When reacted NbCl5 (split into Cl2Nb (on Mo) and 3 × Cl (on Mo)) on clean Mo(110) (coverage 0.89 × 10¹⁴ cm⁻²) is calculated with r2SCAN on r2SCAN+rVV10 geometries (remark: other products may be lower), the work function with the adsorbate is 4.25 eV.